Calculated properties

With PET-OMat-S (machine-learned potential), we obtain for trigonal TiTa2CN2 (space group No. 156) a GH of 152.2 GPa, a Young's modulus (Voigt–Reuss–Hill average) of 386.6 GPa, an elastic constant C11 of 508.5 GPa, an elastic constant C12 of 149.6 GPa, an elastic constant C13 of 133.3 GPa and an elastic constant C33 of 693.7 GPa.
Calculations on Ca2OS (space group R-3m) with MACE-MPA-0 (machine-learned potential) yield a GH of 46.24 GPa, a Young's modulus (Voigt–Reuss–Hill average) of 116.0 GPa, an elastic constant C11 of 136.5 GPa, an elastic constant C12 of 59.57 GPa, an elastic constant C13 of 45.30 GPa and an elastic constant C33 of 136.7 GPa.
Calculations on Ag2TaNb5O16 (space group P1) with SevenNet-0 (machine-learned potential) yield a GH of 38.59 GPa, a Young's modulus (Voigt–Reuss–Hill average) of 102.8 GPa, a ν_VRH of 0.332, a polycrystalline longitudinal sound velocity of 5.089 km/s, an isotropic aggregate VS of 2.554 km/s and a θD^el of 362.1 K.
With SevenNet-l3i5 (machine-learned potential), we obtain for LiCo2P2 (space group I4/mmm) a GH of 55.74 GPa, a Young's modulus (Voigt–Reuss–Hill average) of 146.1 GPa, an elastic constant C11 of 185.8 GPa, an elastic constant C12 of 80.35 GPa, an elastic constant C13 of 90.23 GPa and an elastic constant C33 of 288.4 GPa.
With EAM (force field), we obtain for tetragonal Ti2WNi (space group No. 123) a GH of 64.86 GPa, a Young's modulus (Voigt–Reuss–Hill average) of 171.7 GPa, an elastic constant C11 of 227.1 GPa, an elastic constant C12 of 131.7 GPa, an elastic constant C13 of 140.4 GPa and an elastic constant C33 of 188.9 GPa.
Calculations on monoclinic Pb2CdSnTe4 (space group No. 10) with PBEsol yield a GH of 21.91 GPa, a Young's modulus (Voigt–Reuss–Hill average) of 56.99 GPa, a ν_VRH of 0.300, a polycrystalline longitudinal sound velocity of 3.155 km/s, an isotropic aggregate VS of 1.686 km/s and a θD^el of 178.2 K.
With PBEsol, we obtain for tetragonal BaAlSiF (space group No. 129) a GH of 30.99 GPa, a Young's modulus (Voigt–Reuss–Hill average) of 78.06 GPa, an elastic constant C11 of 95.47 GPa, an elastic constant C12 of 39.56 GPa, an elastic constant C13 of 37.95 GPa and an elastic constant C33 of 70.81 GPa.
With SevenNet-0 (machine-learned potential), we obtain for tetragonal Hf2SnAs3 (space group No. 115) a GH of 20.07 GPa, a Young's modulus (Voigt–Reuss–Hill average) of 56.79 GPa, an elastic constant C11 of 142.4 GPa, an elastic constant C12 of 120.8 GPa, an elastic constant C13 of 75.84 GPa and an elastic constant C33 of 173.1 GPa.
Calculations on rhombohedral KLi2Bi (space group No. 166) with PBEsol yield a GH of 12.67 GPa, a Young's modulus (Voigt–Reuss–Hill average) of 29.76 GPa, an elastic constant C11 of 58.79 GPa, an elastic constant C12 of 8.74 GPa and an elastic constant C13 of 2.20 GPa.
With PBEsol, we obtain for orthorhombic Tl3IBr2 (space group No. 71) a GH of 7.04 GPa, a Young's modulus (Voigt–Reuss–Hill average) of 18.88 GPa, a ν_VRH of 0.340, a polycrystalline longitudinal sound velocity of 2.083 km/s and an isotropic aggregate VS of 1.025 km/s.
With Stillinger-Weber (force field), we obtain for trigonal Hg4Zn2S3Se3 (space group No. 156) a GH of 25.29 GPa, a Young's modulus (Voigt–Reuss–Hill average) of 67.40 GPa, an elastic constant C11 of 102.6 GPa, an elastic constant C12 of 51.80 GPa, an elastic constant C13 of 46.39 GPa and an elastic constant C33 of 108.3 GPa.
With MACE-MPA-0 (machine-learned potential), we obtain for tetragonal Ba4SrAu2S8 (space group No. 139) a GH of 16.25 GPa, a Young's modulus (Voigt–Reuss–Hill average) of 42.93 GPa, an elastic constant C11 of 57.04 GPa, an elastic constant C12 of 41.12 GPa, an elastic constant C13 of 21.48 GPa and an elastic constant C33 of 78.29 GPa.
With PET-OMat-S (machine-learned potential), we obtain for orthorhombic ordered Ga0.4Al0.6N (space group No. 44) a GH of 117.1 GPa, a Young's modulus (Voigt–Reuss–Hill average) of 289.3 GPa, a ν_VRH of 0.236, a hardness (Vickers, empirical estimate) of 17.68 GPa, a polycrystalline longitudinal sound velocity of 8.819 km/s and an isotropic aggregate VS of 5.187 km/s.
Calculations on orthorhombic Ba2Ac2O4IBr (space group No. 38) with PBEsol yield a GH of 16.85 GPa, a Young's modulus (Voigt–Reuss–Hill average) of 43.50 GPa, a highest zone-center phonon frequency of the computed cell of 537.0 1/cm, a formation energy referenced to the I4mm phases of BaAcO2I and BaAcO2Br of 3.035 meV/atom, a ν_VRH of 0.290 and a polycrystalline longitudinal sound velocity of 2.958 km/s.
Calculations on MgIn2HfO6 (space group R3) with SevenNet-l3i5 (machine-learned potential) yield a GH of 63.92 GPa, a Young's modulus (Voigt–Reuss–Hill average) of 167.9 GPa, an elastic constant C11 of 259.1 GPa, an elastic constant C12 of 128.1 GPa, an elastic constant C13 of 96.15 GPa and an elastic constant C33 of 206.8 GPa.
With PET-OMAD-S (machine-learned potential), we obtain for tetragonal In4P2AsSb (space group No. 121) a GH of 25.63 GPa, a Young's modulus (Voigt–Reuss–Hill average) of 66.33 GPa, an elastic constant C11 of 75.83 GPa, an elastic constant C12 of 44.04 GPa, an elastic constant C13 of 41.65 GPa and an elastic constant C33 of 76.34 GPa.